DFT results

Ag2CuAl9 (space group P-3m1) | r²SCAN-L (remark: doubtful) | DOS within ~0.4 eV of EF: 0.313 states/eV per atom